Computed values

B2GP-PLYP-D3(BJ)//ωB97X-D3(BJ) run on the gas-phase ion-pair formation e⁻ + AsH2(hmds) → AsH2⁻ + hmds⁺ (rearranged) + e⁻, hmds: bis(trimethylsilyl)amido (remark: not checked against measurements) finished: 0 K thermochemical threshold energy = 7.41 eV
r2SCAN-D4//ωB97X-D3(BJ) run on the gas-phase dissociative ionization e⁻ + GeCl2(NMe2) → GeCl2 + NMe2⁺ (rearranged) + 2 e⁻ (remark: not checked against measurements) finished: 0 K thermochemical threshold energy = 7.25 eV
r2SCAN-D4//ωB97X-D3(BJ) run on gas-phase dissociative electron attachment e⁻ + Mo(acac)3 → Mo(acac)2⁻ (rearranged) + acac, acac: acetylacetonato (remark: not checked against measurements; a ground state's spin is unsure) finished: 0 K thermochemical threshold energy = 3.40 eV
ωB97M-V//ωB97X-D3(BJ) run on gas-phase dissociative electron attachment e⁻ + B(NH2)(NHtBu)2 → B(NHtBu)2 + NH2⁻ (remark: not checked against measurements) finished: 0 K thermochemical threshold energy = 4.60 eV
CCSD(T)//ωB97X-D3(BJ) run on electron-impact ion-pair formation from gas-phase WF₅(OH) yielding WF₅⁺ and OH⁻ (remark: not checked against measurements) finished: 0 K thermochemical threshold energy = 11.45 eV
ωB97M-V//ωB97X-D3(BJ) run on gas-phase dissociative ionization e⁻ + SbMe2(NEtMe) → SbMe(NEtMe)⁺ + CH3 + 2 e⁻ (remark: not checked against measurements) finished: 0 K thermochemical threshold energy = 8.79 eV
ωB97M-V//ωB97X-D3(BJ) run on gas-phase dissociative ionization e⁻ + Si(OMe)3(Me-amd) → Si(OMe)2(Me-amd) + OCH3⁺ (rearranged) + 2 e⁻, Me-amd: N,N'-dimethylacetamidinato (remark: not checked against measurements) finished: 0 K thermochemical threshold energy = 11.89 eV
CCSD(T)//ωB97X-D3(BJ) run on gas-phase DEA reaction CrOF₄ + e⁻ → CrF₄ + O⁻ (remark: not checked against measurements; some of this molecule's thresholds have a large triples correction) finished: 0 K thermochemical threshold energy = 0.79 eV
CCSD(T)//ωB97X-D3(BJ) run on the gas-phase dissociative electron attachment e⁻ + GeCl3(NHMe) → GeCl2(NHMe) + Cl⁻ (remark: not checked against measurements) finished: 0 K thermochemical threshold energy = 0.37 eV
PBE0-D3(BJ)//ωB97X-D3(BJ) run on gas-phase dissociative electron attachment e⁻ + TaCl3(OiPr)2 → TaCl3(OiPr)⁻ + OiPr (remark: not checked against measurements) finished: 0 K thermochemical threshold energy = 2.86 eV
r2SCAN-D4//ωB97X-D3(BJ) run on the gas-phase dissociative ionization e⁻ + YH(NMe2)2 → YH(NMe2) + NMe2⁺ (rearranged) + 2 e⁻ (remark: not checked against measurements) finished: 0 K thermochemical threshold energy = 9.47 eV
r2SCAN-D4//ωB97X-D3(BJ) run on gas-phase dissociative ionization e⁻ + BMe2(CH2Ph) → BMe(CH2Ph) + CH3⁺ + 2 e⁻ (remark: not checked against measurements) finished: 0 K thermochemical threshold energy = 14.25 eV
r2SCAN-D4//ωB97X-D3(BJ) run on gas-phase dissociative ionization e⁻ + MnCp(CO)2(NH3) → MnCp(CO)(NH3)⁺ + CO + 2 e⁻ (remark: not checked against measurements; a ground state's spin is unsure) finished: 0 K thermochemical threshold energy = 8.15 eV
ωB97M-V//ωB97X-D3(BJ) run on gas-phase dissociative ionization e⁻ + BMe3(SMe2) → BMe2(SMe2)⁺ + CH3 + 2 e⁻ (remark: not checked against measurements) finished: 0 K thermochemical threshold energy = 8.65 eV
CCSD(T)//ωB97X-D3(BJ) run on gas-phase dissociative ionization e⁻ + Si(NMe2) → Si + NMe2⁺ (rearranged) + 2 e⁻ (remark: not checked against measurements) finished: 0 K thermochemical threshold energy = 9.68 eV
ωB97M-V//ωB97X-D3(BJ) run on the gas-phase dissociative electron attachment e⁻ + Y(NH2)(OEt)2 → Y(NH2)(OEt) + OEt⁻ (remark: not checked against measurements) finished: 0 K thermochemical threshold energy = 3.28 eV